First-principles data

Crystal	Case	Theory	Central atom–ligand distance d(Lu–H) [angstrom]	H–Lu–H interatomic angle [°]
gaseous LuH3⁻	doublet, anion of: lutetium trihydride	ωB97X-D3(BJ)	1.994	107